Simulation summary

r2SCAN predicts that NdAgSn intermetallic [P63mc] has a mean Bader charge (Nd) of 1.49 e, a mean Bader charge (Ag) of -0.70 e and a mean Bader charge (Sn) of -0.80 e.
r2SCAN gives hafnium niobium carbide (Hf2NbC3) [Pnma] a mean Bader charge (Hf) of 2.05 e, a mean Bader charge (Nb) of 1.88 e and a mean Bader charge (C) of -1.99 e.